Simulation summary

sixfold-coordinated site on the α-AlF3 (01-12) surface, ligand transfer F* + SiCl3(CH3) → Cl* + SiFCl2(CH3), which hands Cl to a top Al atom (originally bonded to 6 F), simulation cell with a 1.92 nm² cross-section parallel to the surface; r2SCAN+rVV10; ZPE correction to the adsorption energy before reaction: 0.03 eV; ZPE(separated products) − ZPE(separated reactants): 0.00 eV
Cl-terminated Si(100)-(2×1), one Cl per dimer atom, etch step (*Si)2(*SiCl)GeCl + Cl2(g) → (*Si)2GeCl2 + *SiCl2 (Cl2 breaking the Ge-Si dimer bond; Ge in place of the reacting Si atom), simulation cell with a 1.18 nm² cross-section parallel to the surface; r2SCAN+rVV10; ZPE correction to the adsorption energy before reaction: 0.01 eV; change in zero-point energy from the separated reactants to the product: 0.04 eV